compound & symmetry & case & theory & remark & result \\
\hline
Cl at the Σ3 (112)[1-10] symmetric tilt grain boundary in fcc Cu & - & substituting for Cu, 3.19 solute atoms per nm² & LAK + Landauer transport & the same calculation in r2SCAN missed its lab check on pure metals' clean boundaries; may not be converged & change in specific resistance relative to the clean grain boundary 0.655 fΩ m²; ASR (area-specific resistance) 0.764 fΩ m²; average reflection probability R 46.2 %; area-normalised Landauer conductance, G/A 0.6049 ×10¹⁵ S/m² \\
2H-MoS$_{2}$ & #194 & W$_{\mathrm{Mo}}$, each chemical potential set to the energy per atom of the pure element & r2SCAN+rVV10 with HSE06 band edges & not checked against measurements & defect formation enthalpy with the Fermi energy at midgap 0.21 eV; lowest-formation-energy charge state at midgap 0.00 e \\
the aqueous cleavage of the Si-N bond of SiF-NH at a corner of the cage Si4(NH)6, whose other corners bear H (a cluster model of silicon nitride) by water & - & 3 further explicit waters, in pure water, associative path & ωB97M-V/C-PCM//B3LYP-D4 & this method missed its lab check & Gibbs free energy of association of the separated reactants into the reactant complex at 25 °C 27.2 kJ/mol; G$_{rel}$ of the 1st TS (Si–O formation with 3-fold H transfer, 25 °C, separated reactants as reference) 89.0 kJ/mol; Gibbs free energy of the first intermediate (adduct) relative to the separated reactants at 25 °C -14.8 kJ/mol; relative Gibbs energy of the adduct INT2 (25 °C, separated reactants as zero) -12.4 kJ/mol; ΔG of TS2 vs. separated reactants (Si–N cleavage, 25 °C) -16.2 kJ/mol; product-complex free energy at 25 °C, referenced to the free reactants -92.8 kJ/mol \\
rutile TiO2 with 2 Al for Ti and 1 O vacancy in 8 formula units & - & lowest arrangement found, (100) film at -2% biaxial strain, space group P1, the ideal rutile cell's axes, single domain at 0 K and fixed strain & r2SCAN+rVV10 with PBEsol's Born charges and ε∞ & this method missed its lab check; r2SCAN+rVV10 missed a lab check of how strain shifts anatase's soft mode; undoped rutile TiO2 comes out much too soft & induced out-of-plane polarisation at a field of 1 MV/cm, in the softer sense 2.85 μC/cm²; out-of-plane W$_{st}$ at 1 MV/cm (softer field polarity) 1.45 J/cm³ \\